DFT results

[PET-OMat-S (machine-learned potential)] Y3AlN [Pm-3m]: volume = 22 Å³/atom
[PET-OMat-S (machine-learned potential)] RhNiCuSi [F-43m]: elastic constant C11 = 191.9 GPa, elastic constant C12 = 209.0 GPa, elastic constant C44 = 65.61 GPa
[r2SCAN+D3(BJ)] Al4TeSeS2 [R3m]: hole mass (harmonic mean over directions) = 0.312 m_e
[HSE] BeZn3Te4 [P-43m]: computed band gap = 2.7 eV